Cu1 Se6 Te2 Tl3 (C2/m, monoclinic)
functional: r²SCAN+rVV10
spectral position of the reflectivity minimum: 560 nm
reflectivity at the dip wavelength: 58 %

ScHfPd2 (Fm-3m)
functional: r2SCAN
spectral position of the reflectivity minimum: 440 nm
reflectivity at the dip wavelength: 17 %

La2 Mg1 Pt4 Sn3 (P-4m2, tetragonal)
functional: r2SCAN
spectral position of the reflectivity minimum: 420 nm
reflectivity at the dip wavelength: 34 %

inverse perovskite Sc3InN
functional: r2SCAN
spectral position of the reflectivity minimum: 570 nm
reflectivity at the dip wavelength: 43 %